Computed values

Ca<sub>3</sub>TiO<sub>4</sub> [P-1] by r2SCAN+U -> formation energy -3.08 eV/atom
CaNi3Se4 [R-3m] by r2SCAN -> formation energy -0.76 eV/atom